Calculated properties

| Compound | Space group | Case | Theory | Mean in-plane tensile surface stress [N/m] |
|---|---|---|---|---|
| CuPtPSe2 | Cmc21 | (100) surface, ending in CuPtPSe2 over CuPtPSe2 | r2SCAN | 0.1 |